Within AM05, SrZn2Cl2F4 (space group Cm) (remark: doubtful) is found to have a directional harmonic mean hole mass ⟨1/m<sub>h</sub>*⟩⁻¹ of 2.788 m0.